DFT results

(0001) Pb5Pd3Cs surface (No. 191), alt. termination by r2SCAN+rVV10 → surface energy 0.4 J/m²
Tl3AlF6 (C2/m), (001) surface by r2SCAN+rVV10 → surface energy 0.3 J/m²
BaIr2Ge2 (I4/mmm), (001) surface by r2SCAN → surface energy 0.8 J/m²
(11-20) Ag2Th surface (No. 191) by PBE → surface energy 1.2 J/m²
(001) CuHf2Sb3 surface (No. 115) by r2SCAN+rVV10 → surface energy 0.9 J/m²
K4OBr2 (I4/mmm), (110) surface by rev-vdW-DF2 → surface energy 0.3 J/m²
ThP2 (Fm-3m), (311) surface, another cut by r2SCAN+rVV10 (remark: perhaps lowered by a distortion) → surface energy 0.2 J/m²
(130) Cu3Mg5Sb5 surface (No. 44) by r2SCAN → surface energy 0.7 J/m²